Calculated properties

When the etch step (*O)2SiF2 + CH3F(g) → (*O)SiF3 + *OCH3 (CH3F breaking the Si-O back bond) on α-quartz SiO2(0001) with 9.7 geminal silanols per nm² (1.44 nm² cell) is calculated with HSE06-D3(BJ)//r2SCAN+rVV10 with a ωB97M-V cluster correction (remark: not checked against measurements), the E_ads of the reactant (negative if bound) is -0.40 eV and the reaction energy ΔEr (product relative to isolated reactants) is 1.55 eV.